First-principles data

According to r2SCAN+rVV10, ThS2Br2 in C2/m, no. 12 has a conduction-band effective mass of 3.00 m₀. According to r2SCAN+U+rVV10, RbCdMnBr5 in C2/c, no. 15 has a conduction-band effective mass of 0.51 m₀. At the r²SCAN level, Li3RhF6 in R-3, no. 148 shows a conduction-band effective mass of 11.00 m₀. At the r2SCAN+U level, inverse weberite MnFeF5·2H2O shows a conduction-band effective mass of 5.80 m₀. At the r²SCAN level, Na3Y(BO3)2 in P2_1/c, no. 14 shows a conduction-band effective mass of 0.57 m₀. According to r2SCAN+rVV10, BaHgSnS4 in Pnn2 has a conduction-band effective mass of 0.40 m₀. According to r²SCAN, Cs4(O2)6Cl in Im-3 has a conduction-band effective mass of 3.70 m₀. At the r2SCAN+rVV10 level, BaHo2S4 in Pnma shows a conduction-band effective mass of 0.50 m₀. According to r²SCAN, Ba2TbNbO6 in I4/m has a conduction-band effective mass of 0.79 m₀. According to r²SCAN, Sm4O4Se3 in Amm2, no. 38 has a conduction-band effective mass of 0.25 m₀. At the r2SCAN+U+rVV10 level, FePdBr6 in C2/m, no. 12 shows a conduction-band effective mass of 0.89 m₀. At the r²SCAN level, K2Ti8O17 in C2/m, no. 12 shows a conduction-band effective mass of 9.50 m₀.